Simulation summary

vapor-phase protolysis RuOF4 + CH3CH(CH3)OH -> RuO(CH3CH(CH3)O)F3 + HF by ωB97M-V//ωB97X-D3(BJ) (remark: this method missed its lab check on activation energies) → 298 K activation enthalpy for the singlet channel measured from the separated-reactant asymptote -16.3 kJ/mol
the reaction Mo(CH2CHCH2)Cp(CO)2* + O* → Mo(CH2CHCH2)(CO)2* + cyclo[CH(O)CHCHCHCH]* on Mo(321) by harmonic transition-state theory on RPBE//rev-vdW-DF2 (remark: the barrier may be far too high, as the path may not begin at the reactant's lowest pose; only an estimate, as no saddle converged) → log10(k_rev/s⁻¹) at 300 °C, per site at unit coverages -9.0
the reaction Ir(EtCp)(chd)(g) + 39/4 O2(g) → Ir(s) + C6H6(g) + 7 CO2(g) + 11/2 H2O(g), chd: 1,3-cyclohexadiene by RPBE//rev-vdW-DF2 (remark: this method missed its lab check, putting depositions too far uphill) → reaction energy from total electronic energies -40.78 eV, reaction free energy at 200 °C with each gas at 1 bar -42.35 eV, reaction free energy at 300 °C with each gas at 1 bar -42.72 eV, reaction free energy at 400 °C with each gas at 1 bar -43.09 eV
the reaction Ni(Me-amd)2* → Ni(CH3NC(CH3)NCH2)(Me-amd)* + H* on Ni/Si-terminated NiSi(111) precovered with 2.6 Si per nm², 1.54 nm² cell, Me-amd: N,N'-dimethylacetamidinate by harmonic transition-state theory on RPBE//rev-vdW-DF2 (remark: the surface itself rearranges; the saddle has no imaginary mode on a rigid slab; DFT didn't follow the whole path; may be too fast, as any rise to the separated fragments isn't counted) → log10 k_fwd (s⁻¹) at 200 °C -12.2, log10 k_fwd (s⁻¹) at 300 °C -7.8, log10 k_fwd (s⁻¹) at 400 °C -4.6
nickel monoaluminide (space group Pm-3m), kink in the [1-11]-oriented step on the (110) surface, unreconstructed stepped (10 7 -2) surface, kink–kink distance 11.6 Å, terrace width 8.5 Å, kink deficient in aluminum by 0.5 atoms with respect to bulk and terrace stoichiometry, the Ni atom having 11 neighbours inside 2.98 Å by DFT-PBEsol → displacement u⊥ from the bulk lattice site (normal to the vicinal plane, positive outwards) -0.04 Å, mean bond strain with respect to the bulk crystal -0.5 %, centre of the occupied d band (εd − EF) -1.93 eV
F at the Σ11 (113)[1-10] symmetric tilt grain boundary in fcc Al, substituting for Al, 7.56 solute atoms per nm² by r2SCAN + Landauer transport (remark: this method missed its lab check on pure metals' clean boundaries; the solute changed the boundary's structure; may not be converged) → added area-specific resistance vs. the undoped boundary 0.568 fΩ m², resistance-area product 0.914 fΩ m², average reflection probability R 56.8 %, Landauer conductance divided by cross-sectional area 0.6211 ×10¹⁵ S/m²
P6₃mc phase of ZnO with 1.39% of its zinc atoms replaced by molybdenum (5.9×10²⁰ cm⁻³), regular array of uncharged dopant atoms, r2SCAN-optimized cell of the undoped host, site point group 3m, spin-orbit effects omitted by TASK on r2SCAN geometries (remark: not checked against measurements) → calculated mean in-gap impurity-band position ⟨EIB⟩ − E_VBM (majority spin) 1.00 eV, calculated in-gap impurity band minimum above the VBM (majority spin) 1.00 eV, calculated in-gap IB maximum, E_max − Ev (majority spin) 1.01 eV, fractional occupation of the majority-spin impurity band in the band gap 100 %, fraction of the majority-spin in-gap impurity band localized on Mo 70 %, proportion of the impurity-induced majority-spin gap states on the molybdenum atom's nearest neighbours 19 %
a-In–Ga–Zn–O with cation ratio In:Ga:Zn = 5:1:3, O atom (neighbours Zn at 1.97 Å (which has 4 O), Zn at 2.10 Å (5 O), In at 2.10 Å (6 O), In at 2.15 Å (5 O)), defect-free, melt-quenched sample 6, broadened by 1 eV, energy scale aligned to the experimental peak of ZnO by LAK with a full core hole on r2SCAN geometries (remark: not checked against measurements; a learned potential made the glass) → σ_peak (O K-edge absorption, 1st of 3 peaks) 0.98 Mb, O K-edge XAS peak cross-section (peak 2 of 3) 0.66 Mb, O K-edge XANES intensity at the top of peak 3 of 3 (as a cross section) 0.75 Mb
H-covered AlN(000-1), reaction NH2(g) + H* → NH3(g) (abstraction by a radical) at a surface N atom, H on three top atoms in four, 1.00 nm² cell by r2SCAN+rVV10 (remark: this method missed its lab check on barriers; the barrier may be largely the molecule's release from another site) → barrier height ΔE‡ referenced to the adsorbed reactant state 0.48 eV, ΔE‡ relative to separated reactants -0.09 eV, reverse barrier height measured from the adsorbed product state 0.44 eV
iodine-doped c-ZnS (F-43m) (I on 6.25% of S sites, 1.6×10²¹ I atoms per cm³), periodic neutral impurities, r2SCAN lattice of the undoped host, spin-orbit coupling neglected by LAK on r2SCAN geometries (remark: the same calculation in HSE06 missed its lab check) → absorption-edge blueshift of the pristine host in the rigid-band approximation (RBA) at equivalent electron doping 1.226 eV, m*_opt (undoped host, rigid bands, same electron concentration) 0.516 m_0, unscreened plasma frequency ħω_p (rigid-band model of the undoped host, same electron density) 2.07 eV
gaseous HO2, name: hydroperoxyl radical by binary-encounter-Bethe (BEB) theory on G0W0 levels//ωB97X-D3(BJ) (remark: not checked against measurements) → Maxwellian electron-impact ionization rate coefficient at Te = 2 eV 3.1e-17 m³/s, Maxwellian electron-impact ionization rate coefficient at Te = 3 eV 3.3e-16 m³/s, Maxwellian electron-impact ionization rate coefficient at Te = 5 eV 2.8e-15 m³/s, Maxwellian electron-impact ionization rate coefficient at Te = 10 eV 1.8e-14 m³/s
amorphous oxide of In and Ga in the atomic ratio 3:1, O atom (of a hydroxyl; neighbours Ga at 1.97 Å (which has 5 O), In at 2.13 Å (4 O), In at 2.60 Å (6 O); H at 0.988 Å; 0.99 Å from the defect) at interstitial H (charge +1; as a hydroxyl; nearest metals Ga at 2.5 Å, In at 2.6 Å, In at 2.9 Å, In at 3.0 Å and In at 3.1 Å) by r2SCAN with a full core hole (remark: such values missed their lab check; a learned potential made the glass) → oxygen K-edge absorption threshold shift ΔE relative to the same atom in the absence of the defect 2.22 eV, O K-edge absorption centroid shift relative to the same atom without the defect 0.95 eV